Task: estimate the DFT (PBEsol) result for Fe4Ni5 (100) in I4/mmm (7.5 Å thick layer).
Answer: specific surface energy 2.76 J/m2

Task: estimate the DFT (PBEsol) result for the neutral Ba self-interstitial in BaB6 in Pm-3m (56-atom supercell, Ba-rich conditions).
Answer: formation energy 8.72 eV

Task: estimate the N12 result for a neutral Fe vacancy (site 1 of 4) in Fe4Co3PtNi2 in Amm2 (50-atom cell).
Answer: density of states N(E) averaged over approximately EF ± 0.4 eV 1.180 states/eV per atom, spin polarization near the Fermi level -33.90 %, total spin magnetic moment of the cell 78.27 μ_B and largest single-site spin moment (m_max) 2.604 μ_B

Task: estimate the r²SCAN+D4 result for a neutral vacancy on the Ag sublattice in chalcopyrite AgAlS2 (40-atom supercell, referenced to the pure elements).
Answer: formation energy 1.40 eV